Calculated properties

Compound, Symmetry, System, Method, Remark, Result
Si–Si oxidation reaction between the HO2⁻ anion and the SiF3–SiH2F molecular cluster model of silicon in water, -, "1 M etchant, +3 explicit H2O, multi-step oxidation", PBE0-D3(BJ)/SMD//B3LYP-D4, this method missed its lab check, "Gibbs energy change ΔG for forming the prereaction complex from the separated reactants at 25 °C 16.3 kJ/mol; ΔG_TS1 vs. isolated reactants (Si–O bond making plus 2 H transfers, T = 25 °C) 16.8 kJ/mol; free energy of intermediate 1 (adduct) at 25 °C with respect to the separated reactants -77.6 kJ/mol; Gibbs energy of the second transition state relative to the separated reactants (Si-O forms, Si-O breaks and H transfer, 25 °C) -33.8 kJ/mol; second-intermediate Gibbs free energy relative to the reactant asymptote, bond whole, 25 °C -64.6 kJ/mol; Gibbs free energy of TS3 relative to separated reactants, Si-O formation with Si-Si and O-O cleavage and H transfer, at 25 °C -46.8 kJ/mol"
monoclinic ZrO2, -, "Zr self-interstitial, total spin moment of 1 μB in the +1 charge state and 0 μB in the 0 charge state", r²SCAN, such values missed their lab check, "Franck–Condon energy EFC in final charge state +1, from the ground-state geometry of initial charge state 0 0.57 eV; S (q = +1, from the q = 0 geometry) 13; 1D effective phonon energy ħΩ, charge +1, +1/0 CCD 30 meV; Franck–Condon energy EFC in final charge state 0, from the ground-state geometry of initial charge state +1 0.52 eV; S (q = 0, from the q = +1 geometry) 12; 1D effective phonon energy ħΩ, charge 0, +1/0 CCD 28 meV"
amorphous oxide of In and Ga in the atomic ratio 1:1, -, "O atom (neighbours Ga at 1.86 Å (which has 3 O), In at 2.13 Å (6 O), In at 2.17 Å (6 O); 2.97 Å from the defect) at an O vacancy holding one H (charge 0; as H on metal; the missing O was bonded to 2 In and 1 Ga; nearest metals Ga at 2.0 Å, In at 2.0 Å, In at 2.1 Å, In at 3.7 Å and Ga at 3.7 Å)", r²SCAN, a learned potential made the glass; it may ionize in a larger cell; this form is never the stable one in HSE06, spin-up minus spin-down s-electron count in the atomic PAW sphere 0.008 electrons; atomic p spin population (PAW sphere) 0.033 electrons
"α-quartz SiO2(0001) slab with 2.8 HBr adsorbed per nm² of its initially bare, Si–O–Si-bridged face", -, in-plane supercell area: 1.44 nm2, r²SCAN+rVV10, "a rebuilt layer, which a real surface needn't reach", "ΔV_vac relative to the unmodified surface, referenced to the bulk-like potential in the slab interior -0.31 eV"
TS2 for Si–N bond cleavage in Si(NH2)2F–N(SiH3)2 (silicon nitride cluster model) by H2PO4⁻ in water, -, "3 further explicit waters, etchant at 1 mol/L, associative path; at this point: H transfer", ωB97M-V/SMD//B3LYP-D4, -, bond order (Wiberg) of the Si–N linkage to the departing fragment 0.78; q_IAO(central Si) 1.82 e; leaving-nitrogen IAO charge -1.30 e
AlN, -, "P incorporated on the N sublattice, overall spin moment 0 μB when the defect charge is +2, 1 μB when it is +1, metastable arrangement when it is +2", HSE, a lower electronic state was found; such values missed their lab check, "Franck–Condon energy EFC in final charge state +2, from the ground-state geometry of initial charge state +1 1.07 eV; Franck–Condon energy EFC in final charge state +1, from the ground-state geometry of initial charge state +2 3.17 eV"
non-crystalline In–Ga–Zn oxide with [In]:[Ga]:[Zn] = 2:3:1, -, "O atom (bonded to 1 In, 2 Ga and 1 Zn; 2.79 Å from the defect) at an O vacancy (charge +2; the missing O was bonded to 1 In and 2 Ga; nearest metals Ga at 2.3 Å, Ga at 2.4 Å, In at 2.6 Å, Zn at 2.8 Å and Ga at 3.1 Å)", HSE06 on r²SCAN geometries, such values missed their lab check; a learned potential made the glass; includes a lasting rearrangement of the glass, ¹⁷O quadrupolar coupling constant C_Q -2.02 MHz
GaSb, -, "vanadium incorporated on the Ga sublattice, lowest formation energy configuration for each q", HSE, not checked against measurements, "lowest principal value of the elastic dipole tensor for q = -1, EF = E_VBM (positive = expansive) 0.5 eV; second-largest principal value of the elastic dipole tensor Pij at q = -1 with the Fermi level at the valence band edge (positive sign for expansion) 0.5 eV; highest principal component of the elastic dipole tensor, P_max (charge state -1, Fermi level at the valence band maximum, positive for expansion of the host) 4.4 eV"
GaAs, -, "Mn incorporated on the Ga sublattice, charge 0, spin 2, about C3v symmetry, nucleus: As with 3 Ga at 2.43 to 2.44 Å and 1 Mn at 2.52 Å, 2.52 Å from the atom with the most spin", HSE, -, CQ(⁷⁵As) -28.6 MHz; nuclear quadrupole coupling asymmetry η 0.00; spin density integrated over the atom's Voronoi cell -0.123 electrons; site-projected net spin of s character (PAW sphere) -0.002 electrons; PAW-sphere p spin population of the atom -0.091 electrons; d-orbital spin population in the atom's PAW sphere 0.004 electrons
diamond (C), -, "substitutional W, overall spin moment 1 μB when the defect charge is -1, 0 μB when it is -2, metastable arrangement when it is -1", HISS, "such barriers missed their lab check, and real ones can be far lower", "non-radiative electron-capture barrier by Marcus theory, starting from charge state -1 2.43 eV"
β-Ga2O3, C2/m, "S on O's site, on the O site with 3 Ga neighbours at a mean 1.91 Å, net spin 0 μB at charge +4 and 1 μB at charge +3, in a metastable form at charge +4", r²SCAN, it has rearranged away from the named sites; the same atoms are lower as another defect; one charge is never the lowest (negative U); such values missed their lab check, "1D effective phonon energy ħΩ, charge +4, +4/+3 CCD 63 meV; 1D effective phonon energy ħΩ, charge +3, +4/+3 CCD 29 meV"
ZnTe (F-43m) with 6.25% of the Zn atoms replaced by Al (1.1×10²¹ cm⁻³), -, "ordered neutral dopants, r2SCAN+rVV10 lattice parameters of the pristine host, spin-orbit coupling neglected", r²SCAN, not checked against measurements, "band velocity at the Fermi surface normalized to the undoped band's (corrected for the dopant array's band folding) 0.99; spectral weight of the unfolded band at the Fermi surface 90 %; Al band character at EF 9.1 %; projected weight of the undoped band on the atom to be replaced, at the Fermi surface 3.5 %"